DFT results

Within hybrid DFT (HSE06), TlPbCuSiO₄ (P2₁, #4) is found to have a lattice contribution to the thermal conductivity at 300 K, maximum over all directions (Boltzmann transport, HSE06) of 0.58 W/m-K.